Computed values

[DFT (r2SCAN)] ZnTe (space group F-43m, #216): density = 5.60 g/cm3, energy relative to competing phases = -403 meV atom⁻¹, E_coh per atom = 2.43 eV atom⁻¹; vs experiment: density = 5.72 g/cm³ (cubic, 298 K), cohesive energy = 2.4 eV per atom
[r2SCAN+D4] W2O3I4 (space group C2/m, #12): density = 6.37 g/cm3, energy relative to competing phases = 38 meV atom⁻¹, density of states at the Fermi level = 0.34 per eV per atom
[DFT (r2SCAN)] SrAg3O4 (space group Pm-3n, #223): density = 7.09 g/cm3, energy relative to competing phases = -4 meV atom⁻¹, E_coh per atom = 3.70 eV atom⁻¹, density of states at the Fermi level = 0.36 per eV per atom
[DFT (r2SCAN)] BaLu2O4 (space group Cmcm, #63): density = 8.72 g/cm3, energy relative to competing phases = 45 meV atom⁻¹, E_coh per atom = 6.68 eV atom⁻¹
[r2SCAN+U] MgGaCrO4 (space group P4122): density = 4.93 g/cm3, energy relative to competing phases = -10 meV atom⁻¹
[DFT (r2SCAN)] MgBe2 (space group P6/mmm, #191): density = 1.86 g/cm3, energy relative to competing phases = 338 meV atom⁻¹, E_coh per atom = 2.77 eV atom⁻¹, density of states at the Fermi level = 0.27 per eV per atom
[r2SCAN+rVV10] Ba2SrSb2 (space group P2_1/c, #14): density = 4.61 g/cm3, energy relative to competing phases = 50 meV atom⁻¹, E_coh per atom = 3.63 eV atom⁻¹
[r2SCAN+rVV10] ZnBeO2 (space group I-42d, #122): density = 4.96 g/cm3, energy relative to competing phases = 38 meV atom⁻¹, E_coh per atom = 5.12 eV atom⁻¹